- (101) surface of α-cristobalite SiO2 with a single-silanol density of 4.9 nm⁻², etch step (*O)SiF(CH3)2 + HF(g) + NH3(g) → *OH + NH3(g) + SiF2(CH3)2(g) (HF breaking the last Si-O back bond, with NH3 as the proton's relay), supercell cross-section 1.63 nm²: r²SCAN+rVV10 r(O–H) (newly formed bond, product) 0.96 Å